{"formula": "C20H16Br4FeS8Se8", "sg": "P-1", "case": "+1% uniaxial strain along [010]", "xc": "r2SCAN+D3(BJ)", "net magnetic moment [μB/atom]": 0.08}
{"formula": "Cu2GaMnSe4", "sg": "Ama2", "xc": "HSE", "remark": "not the ground state", "largest spin moment on one atom [μB]": 4.361}
{"formula": "Ga2O6PtSn", "sg": "#146", "xc": "HSE", "volume [Å³/atom]": 11.2}
{"formula": "K2AlGaS4", "sg": "C2", "xc": "r²SCAN", "volume [Å³/atom]": 30.5}
{"formula": "Ni2RuSi4V2", "sg": "#156", "xc": "GGA-PBEsol", "net magnetic moment [μB/atom]": 0.10}
{"formula": "S3Ti2", "sg": "#148", "case": "uniaxial ε_[11-20] = +3%, ε⊥ = 0", "xc": "GFN1-xTB (tight binding)", "remark": "doubtful: it relaxed to a cell whose proportions differ from the given one's by over 8%", "calculated band gap [eV]": 0.00}
{"formula": "AgSnU", "sg": "#194", "xc": "GGA-PBEsol", "remark": "without LO-TO splitting", "highest zone-center phonon frequency [cm-1]": 156}
{"formula": "Te4Zr5", "sg": "#87", "case": "ε_[100] = +2%, uniaxial", "xc": "MS-PBEl", "calculated band gap [eV]": 0.00}